DFT results

## 4H-silicon carbide [P6_3mc], fluorine–carbon complex (FC–CSi), 4H polytype, charge +2, spin 1/2, on the hexagonal site of Si and the quasi-cubic site of C, about Cs symmetry, nucleus: Si with 4 C at 1.88 to 1.93 Å, 3.03 Å from the atom with the most spin, mean of 2 alike
PBEsol on HSE06 geometries results
remark: the isotropic part lacks core polarization
isotropic hyperfine interaction with the ²⁹Si nucleus: -31.7 MHz
²⁹Si anisotropic HFCC A_aniso (A∥ = A_iso + 2A_aniso): -1.46 MHz

## diamond cubic silicon [Fd-3m], tin–gold complex (SnSi–AuSi), charge 0, spin 1/2, about Cs symmetry, nucleus: Si with 4 Si at 2.32 to 2.36 Å, 4.7 Å from the atom with the most spin, mean of 2 alike
HSE06 results
remark: the isotropic part lacks core polarization
isotropic hyperfine interaction with the ²⁹Si nucleus: -14.0 MHz
²⁹Si anisotropic HFCC A_aniso (A∥ = A_iso + 2A_aniso): -2.80 MHz